Calculated properties

crystal	symmetry	system	functional	remark	formation energy [eV per atom]
Al2AsSb	R-3m	-	r²SCAN	-	-0.10
Ba4Au3	P-1, no. 2	-	GGA-PBEsol	doubtful: it relaxed to a cell whose proportions differ from the given one's by over 8%	-0.56
MnFeNiGa	F-43m	-	GGA-PBEsol	-	-0.18
NbWGe2Si2	C2/m, no. 12	-	r²SCAN	-	-0.21
La4AgAu3	Pm	-	r²SCAN	-	-0.76
Li3Ba2TaN4	C2/c	-	HSE	-	-0.94
TaMo2C	P6_3/mmc, no. 194	-	HSE	doubtful: it includes the strain energy of another functional's geometry	-0.04
InRhCu10	Cm, no. 8	-	GGA-PBEsol	-	0.01
In3Se3S	R-3m	-	r²SCAN	-	-0.63
TaW2SnS8	Cm, no. 8	two-dimensional crystal, thickness 1 layer	r2SCAN+D3(BJ)	-	-0.73
BaNbP2O8	P-3m1, no. 164	-	GGA-PBEsol	-	-2.62
NbPt2SeS2Te3	Cm, no. 8	-	PET-OMAD-S (machine-learned potential)	doubtful: it includes the strain energy of another functional's geometry	-0.40